r2SCAN+rVV10 predicts that GeICl in P3m1 has a formation energy of -0.6 eV per atom. r2SCAN meta-GGA predicts that SrMg₅Sb₂As₂ in P-3m1 has a formation energy of -0.8 eV per atom. r2SCAN meta-GGA predicts that Hf₄BSe₃ in R3m has a formation energy of -1.2 eV per atom. r2SCAN meta-GGA gives TlNi₂S₃ in P-3m1 a formation energy of -0.5 eV per atom. r2SCAN+rVV10 gives SrZnH in Pnma a formation energy of -0.3 eV per atom. r2SCAN meta-GGA gives Li₃ZnSi in R3m a formation energy of -0.3 eV per atom. r2SCAN+rVV10 predicts that Pb₂SnCl₆ in P2₁2₁2₁ has a formation energy of -1.4 eV per atom. DFT (PBEsol) predicts that KI₅O₁₃ in C2 has a formation energy of -0.5 eV per atom. HSE06+D3 gives InBr (indium monobromide) in P2₁3 a formation energy of -0.6 eV per atom. When InBr (Cmcm) is measured, the formation enthalpy is -175.3 kJ/mol (298.15 K). r2SCAN+D4 gives Bi₂ZnTe₄ in C2 a formation energy of -0.2 eV per atom. r2SCAN+rVV10 gives Bi₃SBr₃ in C2/m a formation energy of -0.6 eV per atom. r2SCAN meta-GGA predicts that Mn₃Pd₃Ge₂As in P-62m has a formation energy of -0.4 eV per atom. DFT (PBEsol) gives AcGa₂ in P6/mmm a formation energy of -0.7 eV per atom. r2SCAN+rVV10 predicts that Zn₂SiSe₄ in I-4 has a formation energy of -0.7 eV per atom. r2SCAN meta-GGA predicts that Pt₂CdGa in P4/mmm has a formation energy of -0.4 eV per atom. DFT (PBEsol) predicts that CsSn₂ in P-3m1 has a formation energy of -0.2 eV per atom.